Calculated properties

Compound & System & Method & Remark & (+2/+1) charge transition level above the a-HfO2 VBM [eV] & (0/-1) charge transition level above the a-HfO2 VBM [eV] & (-1/-2) charge transition level above the a-HfO2 VBM [eV] \\
\hline
an O vacancy with added 2 H near the interface of amorphous HfO2 on amorphous SiO2 & 2.7 Å into the amorphous HfO2 from interface 1 & HSE & one site in one model; a metastable level; the glass itself may hold the carrier; this method missed its lab check & 4.68 & 5.08 & 4.63 \\